Calculated properties

Tl₂Ti₄O₉ (C2/m) was studied in DFT-r2SCAN, where its E_form equals -2.83 eV/atom.
Ag₃CrO₄ (Amm2) was studied in r2SCAN+U, where its E_form equals -0.87 eV/atom.
Within DFT-r2SCAN, Mn₄CuGe₃O (P6₃22) is found to have an E_form of -0.42 eV/atom.
CaY₂Ni₃Sb₃ (P3m1) was studied in DFT-PBE, where its E_form equals -0.79 eV/atom.
Within r2SCAN+U+rVV10, dwornikite (NiSO₄·H₂O) is found to have an E_form of -1.41 eV/atom.
Within r2SCAN+U, Ag₆V₂F₉ (C2/c) is found to have an E_form of -1.92 eV/atom.
Within r2SCAN0, CsCl-type CsF is found to have an E_form of -2.81 eV/atom. In the lab, CsF (B1, Fm-3m) shows a formation enthalpy of -530.8 kJ/mol (298 K).
AcCuSn (P6₃/mmc) was studied in DFT-r2SCAN, where its E_form equals -0.63 eV/atom.